{"compound": "bare (110) face of NiAl", "system": "surface Ni atom (bonded to 6 Al and 4 Ni, and to I of the adsorbate; 0.2 Å below the adsorbate-free surface's top heavy atom; one of 6 alike) beside reacted SiI4 (split into Si (on Al and Ni) and 4 × I (on Al and Ni)), coverage 1.08 × 10¹⁴ cm⁻²", "method": "PBEsol ΔSCF on r2SCAN+rVV10 geometries", "remark": "its lab check passed, but had no case like this; other products may be lower", "core-level Ni 2p3/2 binding energy (from the Fermi level, calibrated to one measured line) [eV]": 852.80, "core-level Ni 2p3/2 binding-energy shift (relative to the substrate's own line) [eV]": -0.08}
{"compound": "clean (010)-oriented NiSi surface (Pnma convention, b shorter than a and c)", "system": "surface Ni atom (bonded to 4 Si, and to Cl of the adsorbate; 0.2 Å above the adsorbate-free surface's top heavy atom; one of 2 alike) beside intact adsorbed SiMeCl3, coverage 0.89 × 10¹⁴ cm⁻²", "method": "RPBE ΔSCF on r2SCAN+rVV10 geometries", "remark": "its lab check passed, but had no case like this; the thin slab distorts; the surface is metastable, as it has a lower form; its calibration, in a metal, may not carry over; at best metastable, as a reacted form is lower", "core-level Ni 2p3/2 binding energy (from the Fermi level, calibrated to one measured line) [eV]": 852.82}